crystal; space group; case; method; result
NaCu₃F₇; C2/c, monoclinic; -; r²SCAN+U; "maximum local magnetic moment 0.80 μB; magnetisation μ_0M 0.00 T; energy gain of the FM state over the most stable alternative spin configuration -18 meV per magnetic atom"
ZrNiZn₄; Cmcm, orthorhombic; (010) surface, spin-paired calculation; r2SCAN; work function 4.34 eV